First-principles data

Within PET-OMAD-S (machine-learned potential), silver lithium selenide (AgLiSe) (P4/mmm, No. 123) is found to have an elastic stiffness coefficient c11 of 39.76 GPa, an elastic stiffness coefficient c12 of 16.36 GPa, an elastic stiffness coefficient c13 of 11.21 GPa, an elastic stiffness coefficient c33 of 207.2 GPa and an elastic stiffness coefficient c44 of 0.21 GPa.

Within vdW-DF, RhCo (P-6m2) (+1.2% biaxial strain in the (10-10) plane) is found to have a V/N of 13.7 Å3/atom.

ZrSi₄C₅ (R3m, No. 160) was studied in PET-OMAD-S+D3(BJ) (machine-learned potential), where its lowest q = 0 optical phonon frequency ν_opt (minus sign if imaginary) equals -74.97 cm^-1.

BiSbSTe2 (Cm) (+1.6% biaxial strain in the (100) plane, other dimensions held) was studied in DFT-LDA, where its calculated minimum direct band gap equals 0.230 eV.

Within DFT (PBE), a sheet of tungsten oxide (WO₂) is found to have an in-plane ⟨Y_2D⟩ of 239.4 N/m.

scandium aluminum nitride (Sc₃AlN₄) (Pmmm, No. 47) was studied in MACE-MPA-0 (machine-learned potential), where its E_form equals -1.70 eV/atom.

Within DFT (PBE), TlO₄Cl (F4̄3m, No. 216) ((001) biaxial strain, ε_∥ = +3%, ε_⊥ = 0) is found to have a ⟨d_NN⟩ of 1.774 Å, a shortest center-to-vertex distance in the O coordination polyhedron of 1.473 Å and a largest O–ligand distance in the first coordination shell of 1.473 Å.

Within DFT (PBE), Zn₄Se₃Te (Cm, No. 8) (uniaxial [010] strain of +3%, laterally clamped) is found to have a strain energy of 5.847 meV atom⁻¹ and a uniaxial stress (+ tensile, − compressive) of 2.571 GPa.